Task: estimate the r2SCAN+rVV10 result for SiMe3(NHSiMe3) adsorbed on bare NiSi(010), in the setting Pnma, whose b is the shortest axis (coverage 0.44 per nm², intact) (remark: not checked against measurements; the thin slab distorts; the surface is metastable, as it has a lower form; at best metastable, as a reacted form is lower in r2SCAN+rVV10).
Answer: adsorption energy E_ads (negative = exothermic) -0.94 eV

Q: What does ωB97M-V//r2SCAN+rVV10 give for AlMe2Cl adsorbed on fluorinated monoclinic ZrO2(001), with 7.5 bridging F per nm² (adsorbed as the whole molecule, 0.93 per square nanometre) (remark: not checked against measurements; counts from the monomer, though the vapour can be largely dimers)?
A: The adsorption energy E_ads (negative = exothermic) is -2.09 eV.

Q: What does optB88-vdW//rev-vdW-DF2 give for SiF₃CH₃(ads) on Ru(0001) (remark: the same calculation in rev-vdW-DF2 missed its lab check)?
A: The E_ads (negative if bound) is -0.39 eV and the ΔE_form (ref. CH₄(g), SiH₄(g), HF(g), H₂(g)) is -4.41 eV.

Q: What does rev-vdW-DF2 give for surface-bound SiBr₃N(CH₃)₂ on silicon-terminated C54-TiSi₂(111) (remark: this method missed its lab check)?
A: The E_ads (negative if bound) is -0.73 eV and the formation energy referenced to gas-phase CH₄, NH₃, SiH₄, HBr and H₂ is -1.68 eV.

Task: estimate the HSE06-D3//r2SCAN+rVV10 result for MeSO3H adsorbed on hydroxylated α-Al2O3(0001), with 15.3 bridging OH per nm² (coverage 0.73 per nm², intact) (remark: not checked against measurements; at best metastable, as a reacted form is lower in r2SCAN+rVV10).
Answer: adsorption energy E_ads (negative = exothermic) -0.72 eV

Q: What does HSE06-D3//r2SCAN+rVV10 give for CHF₃ on freestanding 1L-WSe₂ (adsorbed as the whole molecule, 0.66 per square nanometre) (remark: not checked against measurements)?
A: The adsorption energy E_ads (negative = exothermic) is -0.21 eV.

Task: estimate the ωB97M-V//r2SCAN+rVV10 result for ZnEt2 adsorbed on hydroxylated β-Ga2O3(010), with 5.8 terminal OH and 5.8 bridging OH per nm² (adsorbed as the whole molecule, 0.73 per square nanometre) (remark: not checked against measurements).
Answer: adsorption energy E_ads (negative = exothermic) -1.00 eV

Task: estimate the r2SCAN+rVV10 result for H₂O₂ adsorbed on AlN(0001) with NH₂ on 3/4 of the top Al atoms and NH₃ on the remaining 1/4 (adsorbed as the whole molecule, 1.00 per square nanometre) (remark: not checked against measurements; the slab has an unscreened polarization field).
Answer: adsorption energy E_ads (negative = exothermic) -0.51 eV

Task: estimate the HSE06-D3//r2SCAN+rVV10 result for 1,3-dimethylimidazol-2-ylidene adsorbed on Si(100)-(2×1), with one H on each dimer atom (coverage 0.85 per nm², intact) (remark: not checked against measurements).
Answer: adsorption energy E_ads (negative = exothermic) -0.47 eV

Q: What does HSE06-D3//r2SCAN+rVV10 give for HF on a-HfO₂ with 6.7 F per nm² (adsorbed as the whole molecule, 0.84 per square nanometre) (remark: not checked against measurements; one small patch, and a learned potential made the glass; the surface is metastable, as it has a lower form; at best metastable, as a reacted form is lower in r2SCAN+rVV10; a bond of the surface opens)?
A: The adsorption energy E_ads (negative = exothermic) is -1.06 eV.

Task: estimate the rev-vdW-DF2 result for HBr on the bare iridium (111) surface (adsorbed as the whole molecule, 0.98 per square nanometre) (remark: the same calculation in r2SCAN+rVV10 missed its lab check; at best metastable, as a reacted form is lower in r2SCAN+rVV10).
Answer: adsorption energy E_ads (negative = exothermic) -0.37 eV

Q: What does vdW-DF2 give for TiBr4 adsorbed on bare cubic TaN(100), distorted (coverage 0.65 per nm², intact) (remark: the same calculation in r2SCAN+rVV10 missed its lab check; the clean slab has a lower form in this method; the thin slab distorts; the surface is metastable, as it has a lower form)?
A: The adsorption energy E_ads (negative = exothermic) is -3.54 eV.